Calculated properties

dangling bond on a Si atom with two Si-Ge bonds and one Si-Si bond near the interface of a HfO2/SiO2 gate stack on Si0.75Ge0.25(001) pseudomorphically strained to Si, 0.6 Å into the Si0.75Ge0.25 from interface 4, the lower (001) face of Si0.75Ge0.25 against SiO2, total charge 0, reaction: Si-H → H in one of that atom's back bonds / HSE06 + transition-state theory with a kT/h prefactor (remark: one path at one site in one model; this method missed its lab check) / log10 of the zero-point-corrected forward rate per second (at 125 °C): -6.1 / log10 of the zero-point-corrected forward rate per second (at 400 °C): 1.9 / log10 of the zero-point-corrected reverse rate per second (at 125 °C): 10.4 / log10 of the zero-point-corrected reverse rate per second (at 400 °C): 11.7
regular O atom near the a-Al2O3/a-InGaZnO4 interface, 5.1 Å into the amorphous Al2O3 from interface 1, total charge +1, reaction: O-H → H on another O, sought towards the channel's middle / HSE06 + transition-state theory with a kT/h prefactor (remark: one path at one site in one model; not checked against measurements) / log10 of the zero-point-corrected forward rate per second (at 125 °C): 7.3 / log10 of the zero-point-corrected forward rate per second (at 400 °C): 9.8 / log10 of the zero-point-corrected reverse rate per second (at 125 °C): 4.0 / log10 of the zero-point-corrected reverse rate per second (at 400 °C): 7.8
a Si dangling bond (backed by two Si and one O) near the interface of SiO2 on Si0.75Ge0.25(001) strained to Si, 0.7 Å into the Si0.75Ge0.25 from interface 2, total charge 0, reaction: Si-H + H′2 → Si-H′ + HH′ / r2SCAN + transition-state theory with a kT/h prefactor (remark: one path at one site in one model; the same calculation in HSE06 missed its lab check) / log10 of the zero-point-corrected forward rate per second (at 125 °C): -4.9 / log10 of the zero-point-corrected forward rate per second (at 400 °C): 2.6
undercoordinated Si atom with three O neighbours near the interface of 4H-SiC/SiO2 on the polar faces of the 4H-SiC, 4.6 Å into the amorphous SiO2 from interface 1, the Si face, (0001), of 4H-SiC against SiO2, total charge 0, reaction: Si-H + H′2 → Si-H′ + HH′ / r2SCAN+rVV10 + transition-state theory with a kT/h prefactor (remark: one path at one site in one model; the same calculation in HSE06 missed its lab check) / log10 of the zero-point-corrected forward rate per second (at 125 °C): -23.3 / log10 of the zero-point-corrected forward rate per second (at 400 °C): -8.3 / log10 of the zero-point-corrected reverse rate per second (at 125 °C): -22.9 / log10 of the zero-point-corrected reverse rate per second (at 400 °C): -8.1
O vacancy near the interface of nitrided SiO2 on Si(001), 1.2 Å into the amorphous SiO2 from interface 1, total charge 0, reaction: Si-Si + H2 → Si-H + H-Si / RPBE + transition-state theory with a kT/h prefactor (remark: one path at one site in one model; not checked against measurements) / log10 of the zero-point-corrected forward rate per second (at 125 °C): -19.7 / log10 of the zero-point-corrected forward rate per second (at 400 °C): -6.1 / log10 of the zero-point-corrected reverse rate per second (at 125 °C): -10.0 / log10 of the zero-point-corrected reverse rate per second (at 400 °C): -0.4
near-interface Si dangling bond backed by three Si, Si2N2O on Si(001), 1.0 Å into the Si from interface 2, total charge -1, reaction: Si-H → H in one of that atom's back bonds / HSE06 + transition-state theory with a kT/h prefactor (remark: one path at one site in one model; a carrier stays in the bands, so the reacting atoms have another charge; this method missed its lab check) / log10 of the zero-point-corrected forward rate per second (at 125 °C): -7.8 / log10 of the zero-point-corrected forward rate per second (at 400 °C): 0.9 / log10 of the zero-point-corrected reverse rate per second (at 125 °C): 9.9 / log10 of the zero-point-corrected reverse rate per second (at 400 °C): 11.3
oxygen atom at a regular site near the amorphous SiO2/amorphous InGaZnO4 interface, structural model 2, 6.6 Å into the amorphous InGaZnO4 from interface 1, total charge +1, reaction: O-H → H on another O, sought towards the channel's middle / HSE06 + transition-state theory with a kT/h prefactor (remark: one path at one site in one model; not checked against measurements) / log10 of the zero-point-corrected forward rate per second (at 125 °C): 10.7 / log10 of the zero-point-corrected forward rate per second (at 400 °C): 11.8 / log10 of the zero-point-corrected reverse rate per second (at 125 °C): -13.1 / log10 of the zero-point-corrected reverse rate per second (at 400 °C): -2.2
O vacancy near the interface of HfO2/SiO2 on Si(001), 0.7 Å into the amorphous SiO2 from interface 1, the upper (001) face of Si against SiO2, total charge 0, reaction: Si-Si + HF → Si-F + H-Si / HISS + transition-state theory with a kT/h prefactor (remark: one path at one site in one model; an end point may not be fully relaxed; the path dips below its start; the reactants have a lower arrangement; not checked against measurements) / log10 of the zero-point-corrected forward rate per second (at 125 °C): -1.4 / log10 of the zero-point-corrected forward rate per second (at 400 °C): 4.7
regular network Al-O bond near the interface of a-InGa3Zn2O8 with an a-Al2O3 overlayer, 0.8 Å into the amorphous Al2O3 from interface 2, total charge 0, reaction: Al-O + H2 → Al-H + H-O / RPBE + transition-state theory with a kT/h prefactor (remark: one path at one site in one model; not checked against measurements) / log10 of the zero-point-corrected forward rate per second (at 125 °C): 10.2 / log10 of the zero-point-corrected forward rate per second (at 400 °C): 11.5
missing O atom near the interface of a Si4O5N2 film on Si(001), 0.3 Å into the amorphous Si4O5N2 from interface 1, total charge +1, reaction: Si-H-Si → Si-Si + H on a nearby anion / HISS + transition-state theory with a kT/h prefactor (remark: one path at one site in one model; an end point may not be fully relaxed; more than one step, with one saddle converged; the path dips below its start; not checked against measurements) / log10 of the zero-point-corrected forward rate per second (at 125 °C): -10.2 / log10 of the zero-point-corrected forward rate per second (at 400 °C): -0.6
dangling bond of N3≡Ga• type near the Al0.25Ga0.75N(0001)/Al2O3 interface, 0.9 Å into the Al0.25Ga0.75N from interface 1, the Ga face, (0001), of Al0.25Ga0.75N against Al2O3, total charge 0, reaction: Ga-H + H2O → Ga-OH + H2 / HISS + transition-state theory with a kT/h prefactor (remark: one path at one site in one model; not checked against measurements) / log10 of the zero-point-corrected forward rate per second (at 125 °C): 4.4 / log10 of the zero-point-corrected forward rate per second (at 400 °C): 8.1
regular network Zr-O bond near the interface of a-SiO2 with an a-ZrO2 overlayer, 2.1 Å into the amorphous ZrO2 from interface 1, total charge 0, reaction: Zr-O + H2O → Zr-OH + H-O / r2SCAN + transition-state theory with a kT/h prefactor (remark: one path at one site in one model; the bonds that change differ from those named; an end point may not be fully relaxed; may include a change elsewhere in the stack; more than one step, with one saddle converged; not checked against measurements) / log10 of the zero-point-corrected forward rate per second (at 125 °C): -9.1 / log10 of the zero-point-corrected forward rate per second (at 400 °C): 0.1
near-interface Ge dangling bond backed by three Ge, SiO2 on Ge(001), 0.7 Å into the Ge from interface 1, total charge 0, reaction: Ge• + H2 → Ge-H + H / LC-ωPBE + transition-state theory with a kT/h prefactor (remark: one path at one site in one model; not checked against measurements) / log10 of the zero-point-corrected forward rate per second (at 125 °C): -2.6 / log10 of the zero-point-corrected forward rate per second (at 400 °C): 4.0
•Si≡N3 defect near the interface of Si3N4 on polar-face Al0.25Ga0.75N, 1.0 Å into the amorphous Si3N4 from interface 2, the N face, (000-1), of Al0.25Ga0.75N against Si3N4, total charge 0, reaction: Si-H → bare Si + H on a nearby anion / HSE06 + transition-state theory with a kT/h prefactor (remark: one path at one site in one model; a route with other bond changes is lower; not checked against measurements) / log10 of the zero-point-corrected forward rate per second (at 125 °C): -22.7 / log10 of the zero-point-corrected forward rate per second (at 400 °C): -7.9 / log10 of the zero-point-corrected reverse rate per second (at 125 °C): -2.6 / log10 of the zero-point-corrected reverse rate per second (at 400 °C): 4.0
regular Si-N bond near the interface of Si3N4 on the polar faces of GaN, 1.1 Å into the amorphous Si3N4 from interface 2, the N face, (000-1), of GaN against Si3N4, total charge 0, reaction: Si-N + H2 → Si-H + H-N / HSE06 + transition-state theory with a kT/h prefactor (remark: one path at one site in one model; the bonds that change differ from those named; not checked against measurements) / log10 of the zero-point-corrected forward rate per second (at 125 °C): -17.5 / log10 of the zero-point-corrected forward rate per second (at 400 °C): -4.9 / log10 of the zero-point-corrected reverse rate per second (at 125 °C): -15.8 / log10 of the zero-point-corrected reverse rate per second (at 400 °C): -3.8
a regular Hf-O bond near the interface of amorphous HfO2 on amorphous In2O3, 1.5 Å into the amorphous HfO2 from interface 2, total charge 0, reaction: Hf-O + H2O → Hf-OH + H-O / r2SCAN+rVV10 + transition-state theory with a kT/h prefactor (remark: one path at one site in one model; the bonds that change differ from those named; not checked against measurements) / log10 of the zero-point-corrected forward rate per second (at 125 °C): 3.5 / log10 of the zero-point-corrected forward rate per second (at 400 °C): 7.5 / log10 of the zero-point-corrected reverse rate per second (at 125 °C): 8.5 / log10 of the zero-point-corrected reverse rate per second (at 400 °C): 10.6
regular network Hf-O bond near the interface of a-InGaZnO4 with an a-HfO2 overlayer, 2.3 Å into the amorphous HfO2 from interface 1, total charge 0, reaction: Hf-O + H2 → Hf-H + H-O / HISS + transition-state theory with a kT/h prefactor (remark: one path at one site in one model; not checked against measurements) / log10 of the zero-point-corrected forward rate per second (at 125 °C): 8.3 / log10 of the zero-point-corrected forward rate per second (at 400 °C): 10.4 / log10 of the zero-point-corrected reverse rate per second (at 125 °C): 7.9 / log10 of the zero-point-corrected reverse rate per second (at 400 °C): 10.2
an O vacancy near the interface of amorphous HfO2 on amorphous SiO2, 5.4 Å into the amorphous SiO2 from interface 1, total charge +1, reaction: Si-H-Si → Si-Si + H on a nearby anion / HSE06 + transition-state theory with a kT/h prefactor (remark: one path at one site in one model; not checked against measurements) / log10 of the zero-point-corrected forward rate per second (at 125 °C): -12.4 / log10 of the zero-point-corrected forward rate per second (at 400 °C): -1.8 / log10 of the zero-point-corrected reverse rate per second (at 125 °C): -14.8 / log10 of the zero-point-corrected reverse rate per second (at 400 °C): -3.3
regular network In-O bond near the interface of a-In3GaZn2O8 with an a-Al2O3 overlayer, 3.3 Å into the amorphous In3GaZn2O8 from interface 2, total charge 0, reaction: among the atoms of In-O + HF, a step that breaks Zn-O and O-H and forms Zn-O, Zn-O and O-H / HISS + transition-state theory with a kT/h prefactor (remark: one path at one site in one model; a more direct path may be much lower; not checked against measurements) / log10 of the zero-point-corrected forward rate per second (at 125 °C): -0.1 / log10 of the zero-point-corrected forward rate per second (at 400 °C): 5.4 / log10 of the zero-point-corrected reverse rate per second (at 125 °C): -4.9 / log10 of the zero-point-corrected reverse rate per second (at 400 °C): 2.6
As_2O≡Ga• near Al2O3 on cation-terminated In0.5Ga0.5As(001), 0.5 Å into the In0.5Ga0.5As from interface 2, the lower cation-terminated (001) face of In0.5Ga0.5As against Al2O3, total charge 0, reaction: Ga-H + H2O → Ga-OH + H2 / r2SCAN + transition-state theory with a kT/h prefactor (remark: one path at one site in one model; an end point may not be fully relaxed; more than one step, with one saddle converged; not checked against measurements) / log10 of the zero-point-corrected forward rate per second (at 125 °C): 3.5 / log10 of the zero-point-corrected forward rate per second (at 400 °C): 7.6
a regular O atom near the interface of amorphous HfO2 on amorphous InGaZn4O7, 2.0 Å into the amorphous InGaZn4O7 from interface 2, total charge +1, reaction: O-H → H on another O, sought towards the channel's middle / HSE06 + transition-state theory with a kT/h prefactor (remark: one path at one site in one model; the reactants have a lower arrangement; not checked against measurements) / log10 of the zero-point-corrected forward rate per second (at 125 °C): 3.0 / log10 of the zero-point-corrected forward rate per second (at 400 °C): 7.3
near-interface Si dangling bond backed by three Si, HfO2 on Si(001), 0.6 Å into the Si from interface 1, the upper (001) face of Si against HfO2, total charge 0, reaction: Si• + H2O → Si-OH + H / RPBE + transition-state theory with a kT/h prefactor (remark: one path at one site in one model; the released atom ends up bonded, not free; an end point may not be fully relaxed; more than one step, with one saddle converged; not checked against measurements) / log10 of the zero-point-corrected forward rate per second (at 125 °C): -0.9 / log10 of the zero-point-corrected forward rate per second (at 400 °C): 5.0 / log10 of the zero-point-corrected reverse rate per second (at 125 °C): -1.7 / log10 of the zero-point-corrected reverse rate per second (at 400 °C): 4.5
regular O atom near the a-Al2O3/a-InGaZn4O7 interface, 6.7 Å into the amorphous InGaZn4O7 from interface 2, total charge +1, reaction: O-H → H on another O, sought towards the channel's middle / HISS + transition-state theory with a kT/h prefactor (remark: one path at one site in one model; not checked against measurements) / log10 of the zero-point-corrected forward rate per second (at 125 °C): 5.5 / log10 of the zero-point-corrected forward rate per second (at 400 °C): 8.8
dangling bond on an As atom bonded to two Ga and one Al, close to the interface of As-terminated GaAs(001) with Al2O3, 1.0 Å into the GaAs from interface 2, the lower As-terminated (001) face of GaAs against Al2O3, total charge 0, reaction: among the atoms of As• + HF, a step that breaks As-H and Al-F and forms As-H and Al-F / HSE06 + transition-state theory with a kT/h prefactor (remark: one path at one site in one model; a more direct path may be much lower; the dangling bond's spin starts on another atom; an end point may not be fully relaxed; more than one step, with one saddle converged; not checked against measurements) / log10 of the zero-point-corrected forward rate per second (at 125 °C): -12.0 / log10 of the zero-point-corrected forward rate per second (at 400 °C): -1.6 / log10 of the zero-point-corrected reverse rate per second (at 125 °C): 2.0 / log10 of the zero-point-corrected reverse rate per second (at 400 °C): 6.7
Si dangling bond (Ge, O, Si back bonds) near the interface in HfO2/SiO2/Si0.5Ge0.5(001) strained to match Si, 0.7 Å into the Si0.5Ge0.5 from interface 1, the upper (001) face of Si0.5Ge0.5 against SiO2, total charge 0, reaction: Si• + H2 → Si-H + H / LC-ωPBE + transition-state theory with a kT/h prefactor (remark: one path at one site in one model; the released atom ends up bonded, not free; the same calculation in HSE06 missed its lab check) / log10 of the zero-point-corrected forward rate per second (at 125 °C): -1.0 / log10 of the zero-point-corrected forward rate per second (at 400 °C): 4.9 / log10 of the zero-point-corrected reverse rate per second (at 125 °C): 1.8 / log10 of the zero-point-corrected reverse rate per second (at 400 °C): 6.6
near-interface Si dangling bond backed by three Si, Al2O3 on Si(001), 0.9 Å into the Si from interface 1, the upper (001) face of Si against Al2O3, total charge 0, reaction: Si-H → bare Si + H in a nearby bond / HSE06 + transition-state theory with a kT/h prefactor (remark: one path at one site in one model; this method missed its lab check) / log10 of the zero-point-corrected forward rate per second (at 125 °C): -11.2 / log10 of the zero-point-corrected forward rate per second (at 400 °C): -1.1
O vacancy near the interface of a-Al2O3 on In2O3(001) in the bixbyite (Ia-3) structure, 7.2 Å into the bixbyite In2O3 from interface 2, total charge +1, reaction: H in the O vacancy → the vacancy + H on a nearby anion / HISS + transition-state theory with a kT/h prefactor (remark: one path at one site in one model; may include a change elsewhere in the stack; not checked against measurements) / log10 of the zero-point-corrected forward rate per second (at 125 °C): -8.9 / log10 of the zero-point-corrected forward rate per second (at 400 °C): 0.2 / log10 of the zero-point-corrected reverse rate per second (at 125 °C): 6.5 / log10 of the zero-point-corrected reverse rate per second (at 400 °C): 9.3
regular O atom near the a-HfO2/a-In3GaZn2O8 interface, 5.5 Å into the amorphous HfO2 from interface 1, total charge +1, reaction: O-H → H on another O, sought towards the channel's middle / HSE06 + transition-state theory with a kT/h prefactor (remark: one path at one site in one model; not checked against measurements) / log10 of the zero-point-corrected forward rate per second (at 125 °C): 10.8 / log10 of the zero-point-corrected forward rate per second (at 400 °C): 11.9
Ge DB with Ge_2O backbonding near the GeO2/Ge(001) interface, 0.9 Å into the Ge from interface 1, total charge 0, reaction: Ge-H → H in one of that atom's back bonds / HISS + transition-state theory with a kT/h prefactor (remark: one path at one site in one model; the bonds that change differ from those named; not checked against measurements) / log10 of the zero-point-corrected forward rate per second (at 125 °C): -6.9 / log10 of the zero-point-corrected forward rate per second (at 400 °C): 1.4 / log10 of the zero-point-corrected reverse rate per second (at 125 °C): 4.3 / log10 of the zero-point-corrected reverse rate per second (at 400 °C): 8.1